Simulation summary

wurtzite AlN [P6$_{3}$mc], Ru-on-Al substitution (Ru$_\text{Al}$), charge 0, spin 1/2, about C1 symmetry, nucleus: N with 3 Al at 1.84 to 1.88 Å and 1 Ru at 2.02 Å, 2.02 Å from the atom with the most spin, the higher in isotropic coupling's size of 2 such
functional: PBEsol on HSE06 geometries
isotropic ¹⁴N hyperfine coupling a: 7.11 MHz
axial ¹⁴N hyperfine coupling b (A∥ = a + 2b): 4.38 MHz
quadrupole coupling eQVzz/h of ¹⁴N: -0.96 MHz
net spin on the atom (in its Voronoi cell): 0.084 electrons